Computed values

## perovskite MgGeO3 in Pnma, (100) surface, 5.1 Å film
DFT (PBEsol) results
electron affinity (EA): 4.04 eV

## MgAg3 in I4/mmm
DFT (PBEsol) results
D(E) averaged from about 0.4 eV below to about 0.4 eV above E_F: 0.285 states/eV per atom

## rock-salt HfN in Fm-3m, (001) surface, 9.0 Å film
DFT (PBE) results
D(E) averaged from about 0.2 eV below to about 0.2 eV above E_F: 0.445 states/eV per atom

## Li2TaNbO6 in R3, neutral Li vacancy (site 1 of 2), 40-atom cell, from the pure elements
BLYP results
remark: doubtful: it includes the strain energy of another functional's geometry
E_form: 5.23 eV